In6Se5S, sheet, +2% uniaxial strain along a shortest lattice vector; GGA-PBEsol (remark: doubtful); ionization potential: 6.02 eV
AlCoNb2S2 (Pm), -1.5% uniaxial strain parallel to [100]; DFT-LDA; DOS within ~0.2 eV of EF: 0.379 states/eV per atom
Ca3SO6 (P2_1/m); DFT-LDA; ΔHf: -2.72 eV per atom
ReMoV2SeS7, nanosheet, with the lattice vectors of W2MoReSeS7; HSEsol; calculated electronic band gap: 1.25 eV